| crystal | symmetry | method | mean density of states in a window of roughly ±0.2 eV centred on E<sub>F</sub> [states/eV per atom] | Fermi velocity averaged over the Fermi surface [10⁵ m/s] |
|---|---|---|---|---|
| TiMoRuCo | Pmmm | GGA-PBEsol | 1.234 | 3.702 |